PtCuAl$_{4}$ [P4/mmm], (101) facet, t$_{film}$ = 6.7 Å; DFT-PBE; DOS within ~0.2 eV of E$_{F}$: 0.344 states/eV per atom
Ti$_{3}$CN$_{2}$ [P-3m1], (10-10) facet, t$_{film}$ = 10.4 Å; DFT-PBE (remark: doubtful: the average over energy may be far from the value at the Fermi level itself, and can even change the other way); DOS within ~0.2 eV of E$_{F}$: 0.385 states/eV per atom
SnBi, film, in (001) orientation,, ca. 10 Å thick, outermost tin exchanged for gallium; DFT-PBEsol; DOS within ~0.2 eV of E$_{F}$: 0.485 states/eV per atom
full-Heusler Co2ZrGa [Fm-3m]; DFT-PBEsol; DOS within ~0.2 eV of E$_{F}$: 0.484 states/eV per atom; average electron speed at the Fermi level: 3.157 10⁵ m/s; spin polarisation in the vicinity of the Fermi level: 61.40 %; largest on-site spin moment: 0.560 μB
MoSeTe [Pnma], freestanding sheet, layer count 3; PBE+D3(BJ) (remark: doubtful); DOS within ~0.2 eV of E$_{F}$: 0.245 states/eV per atom
RuNiGeSi [P21], (001) surface, 9.3 Å film; DFT-PBEsol; DOS within ~0.2 eV of E$_{F}$: 0.600 states/eV per atom
Ta$_{2}$WSi$_{6}$ [C222], (001) facet, t$_{film}$ = 6.6 Å; DFT-PBE; DOS within ~0.2 eV of E$_{F}$: 0.798 states/eV per atom
CuO [P4$_{2}$/mmc]; BLYP; DOS within ~0.2 eV of E$_{F}$: 0.550 states/eV per atom; average electron speed at the Fermi level: 2.988 10⁵ m/s
VMnB8 [P2/m], (110) surface, 9.8 Å film; DFT-PBE (remark: doubtful); DOS within ~0.2 eV of E$_{F}$: 0.275 states/eV per atom
Ti$_{2}$HgSn [Pmmm], (110) facet, t$_{film}$ = 9.7 Å; DFT-PBEsol; DOS within ~0.2 eV of E$_{F}$: 1.099 states/eV per atom
Au$_{4}$Al [R-3m], (10-11) facet, t$_{film}$ = 10.3 Å; DFT-PBEsol (remark: doubtful); DOS within ~0.2 eV of E$_{F}$: 0.368 states/eV per atom
PdNiSi$_{2}$ [Pmn2$_{1}$], (010) facet, t$_{film}$ = 10.7 Å; DFT (LDA) (remark: doubtful); DOS within ~0.2 eV of E$_{F}$: 0.336 states/eV per atom
PtNiSi$_{2}$, film, in (110) orientation,, ca. 9 Å thick, outermost nickel exchanged for iridium; DFT (LDA); DOS within ~0.2 eV of E$_{F}$: 0.337 states/eV per atom
KNi2Se2 [I4/mmm], (100) surface, 3.9 Å film; DFT-PBEsol; DOS within ~0.2 eV of E$_{F}$: 0.787 states/eV per atom
MnNiTe2 [R-3m]; AM05 (remark: doubtful); DOS within ~0.2 eV of E$_{F}$: 0.524 states/eV per atom; average electron speed at the Fermi level: 4.292 10⁵ m/s; spin polarisation in the vicinity of the Fermi level: 21.32 %; largest on-site spin moment: 3.769 μB
CdSnTe$_{2}$ [R-3m]; WC; DOS within ~0.2 eV of E$_{F}$: 0.269 states/eV per atom; average electron speed at the Fermi level: 5.829 10⁵ m/s
HfTaTe$_{4}$ [P2/m], freestanding sheet, layer count 2; rev-vdW-DF2; DOS within ~0.2 eV of E$_{F}$: 0.534 states/eV per atom
PbGe [P3m1]; DFT-PBEsol; DOS within ~0.2 eV of E$_{F}$: 0.414 states/eV per atom
PtPdTe$_{2}$Se$_{2}$ [Pm]; optB88-vdW; DOS within ~0.2 eV of E$_{F}$: 0.427 states/eV per atom
Cu$_{3}$Sn [P6$_{3}$/mmc], (0001) facet, t$_{film}$ = 6.5 Å; DFT-PBEsol; DOS within ~0.2 eV of E$_{F}$: 0.412 states/eV per atom
CuSe2 [Pnnm], (100) surface, 7.5 Å film; r²SCAN+rVV10; DOS within ~0.2 eV of E$_{F}$: 0.590 states/eV per atom
LiPd$_{2}$Sn [Fm-3m], (110) facet, t$_{film}$ = 6.6 Å; DFT-PBEsol; DOS within ~0.2 eV of E$_{F}$: 0.439 states/eV per atom
orthorhombic PtSi [Pnma], (010) facet, t$_{film}$ = 3.6 Å; r²SCAN+rVV10; DOS within ~0.2 eV of E$_{F}$: 0.573 states/eV per atom
WAs [I4$_{1}$md], (110) facet, t$_{film}$ = 5.9 Å; DFT (LDA); DOS within ~0.2 eV of E$_{F}$: 0.626 states/eV per atom